Computed values

- HF2⁻-mediated Hf–O bond cleavage in the Hf(OH)3-OSi(OH)3 cluster model of hafnium silicate in aqueous solution, explicit solvation by 3 further H2O, 1 mol dm⁻³ etchant, mechanism in which the metal first coordinates the new ligand: PBE0-D3(BJ)/SMD//B3LYP-D4 (remark: this method missed its lab check; includes the metal's uptake of water; the metal may hold too few waters; forms with a further bridge, which can be much lower, were left out) Gibbs energy of the third intermediate relative to the separated reactants (with the bond whole and a new group other than water on the metal, 25 °C) -75.5 kJ/mol, Gibbs energy of the product complex relative to the separated reactants (25 °C) -81.8 kJ/mol
- aqueous cleavage of the Al-O bond of Al(OH)2(H2O)-OSi(OH)3 (a cluster model of a silicate of Al) by oxalic acid, explicit solvation by 3 further H2O, 1 mol dm⁻³ etchant, mechanism in which the metal first coordinates the new ligand: ωB97M-V/SMD//B3LYP-D4 (remark: this method missed its lab check; includes the metal's uptake of water; the metal may hold too few waters; forms with a further bridge, which can be much lower, were left out) Gibbs energy of the third intermediate relative to the separated reactants (with the bond whole and a new group other than water on the metal, 25 °C) -57.0 kJ/mol, Gibbs energy of the fourth transition state relative to the separated reactants (Al-O breaks, 25 °C) -37.6 kJ/mol, Gibbs energy of the product complex relative to the separated reactants (25 °C) -45.4 kJ/mol
- the aqueous cleavage of the Si-Si bond of Si(NH2)3-SiH3 (a cluster model of silicon-rich nitride) by HF, 3 further explicit waters, etchant at 1 mol/L, associative path: ωB97M-V/C-PCM//B3LYP-D4 (remark: this method missed its lab check) Gibbs energy of the third intermediate relative to the separated reactants (adduct, 25 °C) -48.2 kJ/mol, Gibbs energy of the fourth transition state relative to the separated reactants (Si-F forms, 25 °C) -8.0 kJ/mol, Gibbs energy of the fourth intermediate relative to the separated reactants (adduct, 25 °C) -44.3 kJ/mol, Gibbs energy of the fifth transition state relative to the separated reactants (Si-Si breaks, 25 °C) -9.1 kJ/mol, Gibbs energy of the fifth intermediate relative to the separated reactants (with the bond broken and a new group on the center, 25 °C) -56.6 kJ/mol, Gibbs energy of the sixth transition state relative to the separated reactants (H transfer, 25 °C) -49.8 kJ/mol
- aqueous reaction Si(NH2)3-NH2 + HF + H3O⁺ (Si–N cleavage, silicon nitride cluster model), 3 additional explicit water molecules, 1 M preassociated etchant, associative pathway: ωB97M-V/C-PCM//B3LYP-D4 (remark: this method missed its lab check) Gibbs energy of the third intermediate relative to the separated reactants (adduct, 25 °C) -121.4 kJ/mol, Gibbs energy of the fourth intermediate relative to the separated reactants (adduct, 25 °C) -111.0 kJ/mol, Gibbs energy of the fourth transition state relative to the separated reactants (Si-F forms, 25 °C) -86.5 kJ/mol, Gibbs energy of the fifth intermediate relative to the separated reactants (adduct, 25 °C) -163.8 kJ/mol, Gibbs energy of the sixth intermediate relative to the separated reactants (adduct, 25 °C) -165.2 kJ/mol, Gibbs energy of the fifth transition state relative to the separated reactants (Si-N breaks, 25 °C) -144.6 kJ/mol
- the aqueous cleavage of the Si-N bond of Si(NH2)2F-NHSiH3 (a cluster model of silicon nitride) by F⁻, 3 further explicit waters, etchant at 1 mol/L, associative path: ωB97M-V/SMD//B3LYP-D4 (remark: this method missed its lab check) Gibbs energy of the third intermediate relative to the separated reactants (adduct, 25 °C) 30.5 kJ/mol, Gibbs energy of the fourth transition state relative to the separated reactants (H transfer, 25 °C) 50.5 kJ/mol, Gibbs energy of the fourth intermediate relative to the separated reactants (adduct, 25 °C) 49.6 kJ/mol, Gibbs energy of the fifth transition state relative to the separated reactants (Si-N breaks, 25 °C) 60.4 kJ/mol, Gibbs energy of the product complex relative to the separated reactants (25 °C) -11.6 kJ/mol
- the aqueous cleavage of the Si-N bond of Si(NH2)2F-NHSiH3 (a cluster model of silicon nitride) by HF with HCl, 3 further explicit waters, etchant at 1 mol/L, its parts already together, associative path: PBE0-D3(BJ)/SMD//B3LYP-D4 (remark: this method missed its lab check) Gibbs energy of the third intermediate relative to the separated reactants (adduct, 25 °C) -65.6 kJ/mol, Gibbs energy of the fourth transition state relative to the separated reactants (2 H transfers, 25 °C) -57.1 kJ/mol, Gibbs energy of the fourth intermediate relative to the separated reactants (adduct, 25 °C) -136.9 kJ/mol, Gibbs energy of the fifth transition state relative to the separated reactants (Si-N breaks, 25 °C) -104.6 kJ/mol, Gibbs energy of the product complex relative to the separated reactants (25 °C) -121.9 kJ/mol
- cleavage of the In–O bond of [In(OH)3-OSi(OH)3]⁻ (a cluster model for indium silicate) by HF2⁻ in water, explicit solvation by 3 further H2O, 1 mol dm⁻³ etchant, mechanism in which the metal first coordinates the new ligand: PBE0-D3(BJ)/SMD//B3LYP-D4 (remark: this method missed its lab check; continuum solvation is poor at so high a charge; includes the metal's uptake of water; the metal may hold too few waters; forms with a further bridge, which can be much lower, were left out) Gibbs energy of the third intermediate relative to the separated reactants (with the bond whole and a new group other than water on the metal, 25 °C) -0.4 kJ/mol, Gibbs energy of the fourth transition state relative to the separated reactants (In-O breaks, 25 °C) 3.8 kJ/mol, Gibbs energy of the product complex relative to the separated reactants (25 °C) -13.4 kJ/mol
- Si–N bond-breaking reaction between H3PO4 and SiF3-NHSiH3 (silicon nitride in the cluster approximation) under aqueous conditions, associative attack at 1 molar etchant, with 3 more water molecules included explicitly: ωB97M-V/SMD//B3LYP-D4 (remark: this method missed its lab check) Gibbs energy of the third intermediate relative to the separated reactants (adduct, 25 °C) -35.3 kJ/mol, Gibbs energy of the fourth transition state relative to the separated reactants (Si-N breaks and 3 H transfers, 25 °C) 8.6 kJ/mol, Gibbs energy of the product complex relative to the separated reactants (25 °C) -44.5 kJ/mol
- the aqueous cleavage of the Si-N bond of Si(NH2)F2-N(SiH3)2 (a cluster model of silicon nitride) by OH⁻, 3 further explicit waters, etchant at 1 mol/L, associative path: ωB97M-V/C-PCM//B3LYP-D4 (remark: this method missed its lab check) Gibbs energy of the third intermediate relative to the separated reactants (adduct, 25 °C) -62.5 kJ/mol, Gibbs energy of the fourth intermediate relative to the separated reactants (adduct, 25 °C) 1.5 kJ/mol, Gibbs energy of the fifth transition state relative to the separated reactants (Si-N breaks, 25 °C) 4.9 kJ/mol, Gibbs energy of the product complex relative to the separated reactants (25 °C) -73.8 kJ/mol
- reaction in water of the NH2O⁻ anion with the silicon nitride model compound Si(OH)3-NH2 to break the Si–N bond, associative attack at 1 molar etchant, with 3 more water molecules included explicitly: ωB97M-V/SMD//B3LYP-D4 (remark: this method missed its lab check) Gibbs energy of the third intermediate relative to the separated reactants (adduct, 25 °C) -14.9 kJ/mol, Gibbs energy of the fourth transition state relative to the separated reactants (Si-N breaks, 25 °C) -12.2 kJ/mol, Gibbs energy of the product complex relative to the separated reactants (25 °C) -49.5 kJ/mol
- Si(NH2)2(OH)-N(SiH3)2 + H3O⁺ acid hydrolysis reaction in water (Si–N cleavage, silicon nitride cluster model), associative attack at 1 molar etchant, with 3 more water molecules included explicitly: LC-ωPBE-D3(BJ)/SMD//B3LYP-D4 (remark: this method missed its lab check) Gibbs energy of the third intermediate relative to the separated reactants (adduct, 25 °C) -36.9 kJ/mol, Gibbs energy of the fourth transition state relative to the separated reactants (3 H transfers, 25 °C) 2.4 kJ/mol, Gibbs energy of the fourth intermediate relative to the separated reactants (adduct, 25 °C) -47.4 kJ/mol, Gibbs energy of the fifth transition state relative to the separated reactants (Si-N breaks, 25 °C) -33.1 kJ/mol, Gibbs energy of the product complex relative to the separated reactants (25 °C) -94.6 kJ/mol
- H3O⁺-assisted Si–N scission of Si(OSiH3)2(NH2)-NHSiH3 (SiON cluster model) by HF in water, 3 additional explicit water molecules, 1 M preassociated etchant, associative pathway: ωB97M-V/SMD//B3LYP-D4 (remark: this method missed its lab check) Gibbs energy of the third intermediate relative to the separated reactants (adduct, 25 °C) -75.7 kJ/mol, Gibbs energy of the fourth transition state relative to the separated reactants (Si-N breaks, 25 °C) -44.2 kJ/mol, Gibbs energy of the product complex relative to the separated reactants (25 °C) -104.2 kJ/mol
- aqueous cleavage of the Ge-N bond of Ge(OH)3-NHGeH3 (a cluster model of germanium oxynitride) by OH⁻, associative attack at 1 molar etchant, with 3 more water molecules included explicitly: LC-ωPBE-D3(BJ)/SMD//B3LYP-D4 (remark: this method missed its lab check) Gibbs energy of the third intermediate relative to the separated reactants (adduct, 25 °C) 14.7 kJ/mol, Gibbs energy of the fourth transition state relative to the separated reactants (Ge-N breaks, 25 °C) 20.2 kJ/mol, Gibbs energy of the product complex relative to the separated reactants (25 °C) -10.1 kJ/mol
- silicon nitride wet-etch step in which aqueous HF with HCl breaks the Si-N bond of the model cluster Si(NHSiH3)2F-NHSiH3, 3 additional explicit water molecules, 1 M preassociated etchant, associative pathway: r²SCAN-D4/SMD//B3LYP-D4 (remark: this method missed its lab check) Gibbs energy of the third intermediate relative to the separated reactants (adduct, 25 °C) -48.1 kJ/mol, Gibbs energy of the fourth intermediate relative to the separated reactants (adduct, 25 °C) -33.1 kJ/mol, Gibbs energy of the fifth transition state relative to the separated reactants (2 H transfers, 25 °C) -24.5 kJ/mol, Gibbs energy of the fifth intermediate relative to the separated reactants (adduct, 25 °C) -72.0 kJ/mol, Gibbs energy of the sixth transition state relative to the separated reactants (Si-N breaks, 25 °C) -27.1 kJ/mol, Gibbs energy of the product complex relative to the separated reactants (25 °C) -74.9 kJ/mol
- reaction in water of the HF2⁻ anion with the silicon nitride model compound Si(NH2)3-NHSi(OH)3 to break the Si–N bond, associative attack at 1 molar etchant, with 3 more water molecules included explicitly: ωB97M-V/C-PCM//B3LYP-D4 (remark: this method missed its lab check) Gibbs energy of the third intermediate relative to the separated reactants (adduct, 25 °C) -1.5 kJ/mol, Gibbs energy of the fourth transition state relative to the separated reactants (Si-N breaks, 25 °C) 2.2 kJ/mol, Gibbs energy of the product complex relative to the separated reactants (25 °C) -50.0 kJ/mol
- aqueous cleavage of the Al-O bond of Al(OH)2(H2O)-OSi(OH)3 (a cluster model of a silicate of Al) by two HF, route starting with metal binding of the new group, in 1 M pre-associated etchant with 3 extra explicit solvent waters: ωB97M-V/SMD//B3LYP-D4 (remark: this method missed its lab check; includes the metal's uptake of water; the metal may hold too few waters; forms with a further bridge, which can be much lower, were left out) Gibbs energy of the third intermediate relative to the separated reactants (with the bond whole and a new group other than water on the metal, 25 °C) -67.6 kJ/mol, Gibbs energy of the fourth transition state relative to the separated reactants (Al-O breaks, 25 °C) -58.3 kJ/mol, Gibbs energy of the product complex relative to the separated reactants (25 °C) -75.6 kJ/mol
- aqueous cleavage of the Si-O bond of SiF3-OB(OH)3⁻ (a cluster model of borosilicate glass) by acid hydrolysis with H3O⁺, associative attack at 1 molar etchant, with 3 more water molecules included explicitly: LC-ωPBE-D3(BJ)/SMD//B3LYP-D4 (remark: this method missed its lab check) Gibbs energy of the third intermediate relative to the separated reactants (adduct, 25 °C) 2.0 kJ/mol, Gibbs energy of the fourth transition state relative to the separated reactants (Si-O breaks, 25 °C) 16.3 kJ/mol, Gibbs energy of the product complex relative to the separated reactants (25 °C) 1.2 kJ/mol
- Si(CH3)(NH2)2–NHSiH3 + H2O (aqueous Si–N cleavage assisted by H3PO4, SiCN cluster model), associative attack at 1 molar etchant, with 3 more water molecules included explicitly: ωB97M-V/C-PCM//B3LYP-D4 (remark: this method missed its lab check) Gibbs energy of the third intermediate relative to the separated reactants (adduct, 25 °C) 3.1 kJ/mol, Gibbs energy of the fourth transition state relative to the separated reactants (Si-N breaks, 25 °C) 13.4 kJ/mol, Gibbs energy of the product complex relative to the separated reactants (25 °C) -69.7 kJ/mol
- aqueous cleavage of the B-N bond of B(NH2)(OH)-NHB(NH2)2 (a cluster model of boron nitride) by acid hydrolysis with H3O⁺, associative attack at 1 molar etchant, with 3 more water molecules included explicitly: PBE0-D3(BJ)/SMD//B3LYP-D4 (remark: this method missed its lab check) Gibbs energy of the third intermediate relative to the separated reactants (adduct, 25 °C) -50.1 kJ/mol, Gibbs energy of the fourth transition state relative to the separated reactants (B-N breaks, 25 °C) -11.4 kJ/mol, Gibbs energy of the product complex relative to the separated reactants (25 °C) -39.2 kJ/mol
- hydrolysis of Si(NH2)2(OH)-OSiH3 (a SiON cluster model) at the Si-O bond by liquid water, associative pathway in pure water, 3 extra explicit H2O: ωB97M-V/SMD//B3LYP-D4 (remark: this method missed its lab check) Gibbs energy of the third intermediate relative to the separated reactants (adduct, 25 °C) -26.0 kJ/mol, Gibbs energy of the fourth transition state relative to the separated reactants (Si-O breaks, 25 °C) 32.8 kJ/mol, Gibbs energy of the product complex relative to the separated reactants (25 °C) -17.1 kJ/mol
- rupture of the Si–N bond of SiF3-NHSiH3 (a molecular model of silicon nitride) by a water molecule aided by the H2PO4⁻ anion under aqueous conditions, associative attack at 1 molar etchant, with 3 more water molecules included explicitly: LC-ωPBE-D3(BJ)/SMD//B3LYP-D4 (remark: this method missed its lab check) Gibbs energy of the third intermediate relative to the separated reactants (adduct, 25 °C) -38.1 kJ/mol, Gibbs energy of the fourth intermediate relative to the separated reactants (adduct, 25 °C) -51.5 kJ/mol, Gibbs energy of the fifth transition state relative to the separated reactants (Si-O breaks, 25 °C) -0.5 kJ/mol, Gibbs energy of the fifth intermediate relative to the separated reactants (adduct, 25 °C) -23.6 kJ/mol, Gibbs energy of the sixth transition state relative to the separated reactants (Si-O forms, 25 °C) -2.8 kJ/mol, Gibbs energy of the sixth intermediate relative to the separated reactants (adduct, 25 °C) -32.5 kJ/mol
- the aqueous cleavage of the Si-N bond of Si(NH2)2F-NHSiH3 (a cluster model of silicon nitride) by H2F3⁻, 3 further explicit waters, etchant at 1 mol/L, associative path: ωB97M-V/SMD//B3LYP-D4 (remark: this method missed its lab check) Gibbs energy of the third intermediate relative to the separated reactants (adduct, 25 °C) -48.1 kJ/mol, Gibbs energy of the fourth transition state relative to the separated reactants (2 H transfers, 25 °C) -37.1 kJ/mol, Gibbs energy of the fourth intermediate relative to the separated reactants (adduct, 25 °C) -66.8 kJ/mol, Gibbs energy of the fifth transition state relative to the separated reactants (2 H transfers, 25 °C) -34.7 kJ/mol, Gibbs energy of the fifth intermediate relative to the separated reactants (adduct, 25 °C) -81.5 kJ/mol, Gibbs energy of the sixth transition state relative to the separated reactants (Si-N breaks, 25 °C) -38.8 kJ/mol
- aqueous-phase scission of the silicon–nitrogen bond in Si(NH2)3-N(CH3)SiH3 (a molecular model for SiCN) by H3PO4, associative attack at 1 molar etchant, with 3 more water molecules included explicitly: LC-ωPBE-D3(BJ)/SMD//B3LYP-D4 (remark: this method missed its lab check) Gibbs energy of the third intermediate relative to the separated reactants (adduct, 25 °C) -63.2 kJ/mol, Gibbs energy of the fourth transition state relative to the separated reactants (Si-N breaks, 25 °C) -36.7 kJ/mol, Gibbs energy of the product complex relative to the separated reactants (25 °C) -60.5 kJ/mol
- aqueous-phase scission of the tin–oxygen bond in Sn(OH)3-OSn(OH)3 (a molecular model for SnO2) by the HF2⁻ ion, 1 further explicit water, etchant at 1 mol/L, a path on which the metal first binds the new group: LC-ωPBE-D3(BJ)/SMD//B3LYP-D4 (remark: this method missed its lab check; includes the metal's uptake of water; the metal may hold too few waters; with so few waters the separated reactants lie too high, so the etchant seems too reactive; forms with a further bridge, which can be much lower, were left out) Gibbs energy of the third intermediate relative to the separated reactants (with the bond whole and a new group other than water on the metal, 25 °C) -112.1 kJ/mol, Gibbs energy of the fourth transition state relative to the separated reactants (Sn-O breaks, 25 °C) -66.8 kJ/mol, Gibbs energy of the product complex relative to the separated reactants (25 °C) -70.1 kJ/mol
- aqueous reaction Si(OH)3-NH2 + F⁻ (Si–N cleavage, SiN_x cluster model), associative attack at 1 molar etchant, with 3 more water molecules included explicitly: PBE0-D3(BJ)/SMD//B3LYP-D4 (remark: this method missed its lab check) Gibbs energy of the third intermediate relative to the separated reactants (adduct, 25 °C) 9.7 kJ/mol, Gibbs energy of the fourth transition state relative to the separated reactants (Si-N breaks, 25 °C) 19.0 kJ/mol, Gibbs energy of the product complex relative to the separated reactants (25 °C) -23.9 kJ/mol
- aqueous-phase scission of the silicon–germanium bond in SiH(GeH3)(OH)-GeH3 (a molecular model for SiGe) by the HF2⁻ ion, associative attack at 1 molar etchant, with 3 more water molecules included explicitly: r²SCAN-D4/SMD//B3LYP-D4 (remark: this method missed its lab check) Gibbs energy of the third intermediate relative to the separated reactants (with the bond broken and a new group on the center, 25 °C) 29.1 kJ/mol, Gibbs energy of the product complex relative to the separated reactants (25 °C) -81.9 kJ/mol
- the aqueous cleavage of the Zr-O bond of Zr(OH)3-OSi(OH)3 (a cluster model of a silicate of Zr) by HF2⁻, 3 further explicit waters, etchant at 1 mol/L, a path on which the metal first binds the new group: LC-ωPBE-D3(BJ)/SMD//B3LYP-D4 (remark: this method missed its lab check; includes the metal's uptake of water; the metal may hold too few waters; forms with a further bridge, which can be much lower, were left out) Gibbs energy of the third intermediate relative to the separated reactants (with the bond whole and a new group other than water on the metal, 25 °C) -71.9 kJ/mol, Gibbs energy of the fourth transition state relative to the separated reactants (Zr-O breaks, 25 °C) -48.1 kJ/mol, Gibbs energy of the product complex relative to the separated reactants (25 °C) -76.7 kJ/mol
- reaction in water of the HF2⁻ anion with the silicon nitride model compound Si(NHSiH3)F2-NHSiH3 to break the Si–N bond, associative attack at 1 molar etchant, with 3 more water molecules included explicitly: ωB97M-V/SMD//B3LYP-D4 (remark: this method missed its lab check) Gibbs energy of the third intermediate relative to the separated reactants (adduct, 25 °C) -34.1 kJ/mol, Gibbs energy of the fourth intermediate relative to the separated reactants (adduct, 25 °C) -36.9 kJ/mol, Gibbs energy of the fourth transition state relative to the separated reactants (Si-N breaks, 25 °C) -25.5 kJ/mol, Gibbs energy of the product complex relative to the separated reactants (25 °C) -71.0 kJ/mol
- breaking of the silicon-silicon bond in SiHF2-SiH3 (a molecular model of silicon) by the HF2⁻ ion in water, associative attack at 1 molar etchant, with 3 more water molecules included explicitly: LC-ωPBE-D3(BJ)/SMD//B3LYP-D4 (remark: this method missed its lab check) Gibbs energy of the third intermediate relative to the separated reactants (with the bond broken and a new group on the center, 25 °C) 47.4 kJ/mol, Gibbs energy of the product complex relative to the separated reactants (25 °C) -128.4 kJ/mol
- aqueous reaction of OH⁻ with the borosilicate glass model cluster SiF3-OB(OH)3⁻ to break the Si-O bond, associative attack at 1 molar etchant, with 3 more water molecules included explicitly: r²SCAN-D4/SMD//B3LYP-D4 (remark: this method missed its lab check; continuum solvation is poor at so high a charge) Gibbs energy of the third intermediate relative to the separated reactants (adduct, 25 °C) -19.8 kJ/mol, Gibbs energy of the fourth transition state relative to the separated reactants (Si-O breaks, 25 °C) -7.3 kJ/mol, Gibbs energy of the product complex relative to the separated reactants (25 °C) -47.2 kJ/mol
- HF-mediated Si–O cleavage of SiF3-OGe(OH)3 in water (cluster model for the oxide of SiGe), associative attack at 1 molar etchant, with 3 more water molecules included explicitly: r²SCAN-D4/SMD//B3LYP-D4 (remark: this method missed its lab check) Gibbs energy of the third intermediate relative to the separated reactants (adduct, 25 °C) -4.0 kJ/mol, Gibbs energy of the fourth intermediate relative to the separated reactants (adduct, 25 °C) 10.3 kJ/mol, Gibbs energy of the fifth transition state relative to the separated reactants (Si-O breaks, 25 °C) 13.9 kJ/mol, Gibbs energy of the product complex relative to the separated reactants (25 °C) -4.9 kJ/mol
- neutral aqueous hydrolysis of Si(NH2)3–N(CH3)SiH3 (a cluster mimicking SiCN) at the Si–N bond, associative pathway in pure water, 3 extra explicit H2O: ωB97M-V/SMD//B3LYP-D4 (remark: this method missed its lab check) Gibbs energy of the third intermediate relative to the separated reactants (adduct, 25 °C) 56.9 kJ/mol, Gibbs energy of the fourth transition state relative to the separated reactants (Si-N breaks, 25 °C) 67.8 kJ/mol, Gibbs energy of the product complex relative to the separated reactants (25 °C) -47.7 kJ/mol